DFT results

## tetragonal F4 Nb1 Rb2 (space group No. 139)
HSE06 hybrid DFT results
remark: doubtful: it relaxed to a cell whose proportions differ from the given one's by over 8%
N(E) within ~0.2 eV of E_F: 0.674 states/eV per atom

## orthorhombic B1 Cu2 In2 (space group No. 71)
r2SCAN meta-GGA results
theoretical density: 8.022 g/cm3
average nearest-neighbor distance ⟨d_NN⟩: 2.411 Å
cell length a: 3.659 Å
b: 4.930 Å
unit-cell edge length c: 8.437 Å
Cu-site bond length averaged over the 2 nearest neighbours: 2.173 Å